DFT results

With r2SCAN+rVV10, we obtain for rearranged bare monoclinic HfO2(001) after adsorption of 0.9 HF/nm² (1.05 nm² surface cell) (remark: from a provisional projection) a mean ICOHP of the intact O–Hf back bonds before modification, for surface O bonded to 1 H of the added atoms of -6.89 eV and a mean ICOHP per intact O–Hf back bond in the modified surface, surface O carrying 1 added H of -4.62 eV.